Simulation summary

Calculations on CSeY2 (space group P6_3/mmc) (temperature: 600, bands: hse06, carriers: electrons, doping: 19) with perturbation theory (r2SCAN) yield an ε_inf specified in the AMSET settings of 12.3.
With perturbation theory (r2SCAN), we obtain for LaAgOS (lanthanum silver oxysulfide) (space group P4/nmm) an ε_inf specified in the AMSET settings of 6.2.
Calculations on Cu2GeMgTe4 (space group I-42m) (temperature: 900, bands: hse06, carriers: holes, doping: 19) with perturbation theory (r2SCAN) yield an ε_inf specified in the AMSET settings of 12.4.
Calculations on WSeS (tungsten sulfoselenide) (space group P-3m1) with perturbation theory (r2SCAN) yield an ε_inf specified in the AMSET settings of 11.2.
Calculations on GaO2Tl (space group Ima2) with perturbation theory (r2SCAN) yield an ε_inf specified in the AMSET settings of 5.2.
Calculations on As4Cu2Mg3O16 (space group P1) with perturbation theory (r2SCAN+U) yield an ε_inf specified in the AMSET settings of 4.3.
With perturbation theory (r2SCAN), we obtain for chalcopyrite As2MgSn an ε_inf specified in the AMSET settings of 9.7.
Calculations on GeLi2PbS4 (space group I-42m) (temperature: 600, bands: hse06, carriers: holes, doping: 19) with perturbation theory (r2SCAN) yield an ε_inf specified in the AMSET settings of 6.8.
Calculations on La2N2S (space group C2/c) with perturbation theory (r2SCAN) yield an ε_inf specified in the AMSET settings of 8.5.
With perturbation theory (r2SCAN+U), we obtain for CuLuO3 (space group Pnma) an ε_inf specified in the AMSET settings of 8.7.
With perturbation theory (r2SCAN), we obtain for chalcopyrite zinc tin phosphide (space group I-42d) (temperature: 900, bands: hse06, carriers: electrons, doping: 19) an ε_inf specified in the AMSET settings of 10.5.
With perturbation theory (r2SCAN), we obtain for Cd4S3Te (space group Pmn2_1) an ε_inf specified in the AMSET settings of 6.0.
With perturbation theory (r2SCAN), we obtain for Cu2InGaTeS3 (space group P1) (temperature: 600, bands: hse06, carriers: holes, doping: 19) an ε_inf specified in the AMSET settings of 9.1.
With perturbation theory (r2SCAN), we obtain for Rb2Te3 (space group Pnma) an ε_inf specified in the AMSET settings of 7.0.
Calculations on Bi3SbTe6 (space group R-3m) with perturbation theory (r2SCAN) yield an ε_inf specified in the AMSET settings of 26.6.
Calculations on CuPt-ordered AsGa2P with perturbation theory (r2SCAN) yield an ε_inf specified in the AMSET settings of 10.2.
With perturbation theory (r2SCAN), we obtain for BaMg2S3 (space group Immm) an ε_inf specified in the AMSET settings of 4.6.
Calculations on CdGaSSb (space group R3m) with perturbation theory (r2SCAN) yield an ε_inf specified in the AMSET settings of 9.2.
With perturbation theory (r2SCAN), we obtain for MgCd2Se3 (space group Imm2) an ε_inf specified in the AMSET settings of 5.5.
Calculations on Al2BiSe4 (space group P4/nnc) with perturbation theory (r2SCAN) yield an ε_inf specified in the AMSET settings of 7.0.
Calculations on Y2Te3 (yttrium(III) telluride) (space group Fddd) with perturbation theory (r2SCAN) yield an ε_inf specified in the AMSET settings of 8.2.
With perturbation theory (r2SCAN), we obtain for K2Te3 (potassium tritelluride) (space group Pnma) (temperature: 600, bands: hse06, carriers: electrons, doping: 19) an ε_inf specified in the AMSET settings of 8.6.
With perturbation theory (r2SCAN), we obtain for GeMg4Si (space group R-3m) (temperature: 300, bands: hse06, carriers: electrons, doping: 19) an ε_inf specified in the AMSET settings of 12.8.
Calculations on InSe2 (space group C2/m) with perturbation theory (r2SCAN) yield an ε_inf specified in the AMSET settings of 9.3.
Calculations on Ba3Mo2O9 (space group R-3c) (temperature: 900, bands: hse06, carriers: electrons, doping: 19) with perturbation theory (r2SCAN) yield an ε_inf specified in the AMSET settings of 4.1.
Calculations on Cd2HgTe3 (space group Cmc2_1) with perturbation theory (r2SCAN) yield an ε_inf specified in the AMSET settings of 8.7.
Calculations on SiTe2 (silicon ditelluride) (space group C2/c) with perturbation theory (r2SCAN) yield an ε_inf specified in the AMSET settings of 9.2.
Calculations on GeSSe (space group P2_1/c) with perturbation theory (r2SCAN) yield an ε_inf specified in the AMSET settings of 5.7.
Calculations on Rb2Te2 (space group P-62m) with perturbation theory (r2SCAN) yield an ε_inf specified in the AMSET settings of 4.0.
With perturbation theory (r2SCAN), we obtain for K2MoO4 (dipotassium molybdate) (space group C2/m) an ε_inf specified in the AMSET settings of 2.6.
With perturbation theory (r2SCAN), we obtain for CuGaSe4Si (space group I-4) an ε_inf specified in the AMSET settings of 7.5.
With perturbation theory (r2SCAN), we obtain for K2Mg3P4Si (space group C222) an ε_inf specified in the AMSET settings of 5.6.